HSE06 predicts that CaPt₂GaPb (No. 129) (remark: doubtful: it includes the strain energy of another functional's geometry) has an E_form of -0.71 eV atom⁻¹.

mBEEF predicts that YPt2B2C (I4/mmm) (+2% uniaxial strain along [001]) has a density of states within about 0.2 eV of the Fermi energy of 0.343 states/eV per atom.

HSE12s gives Co₃Pd₂Fe₃ (No. 156) (in the Co₃Pd₂Ge₃ lattice) a net magnetic moment μ of 2.12 Bohr magnetons per atom.

r²SCAN predicts that CuNbO₃ (No. 14) ((100)-plane biaxial strain: +1.6%, cell clamped out of plane) has a strong optical absorption onset E_onset at 10 μm⁻¹ of 1.535 eV, a spectral reflectance at 589 nm of 32.34 %, a real part of the complex refractive index at 589 nm of 2.951, an extinction coefficient at 589 nm of 1.354, a real part of the complex refractive index at 193 nm of 1.994 and an extinction coefficient at 193 nm of 1.481.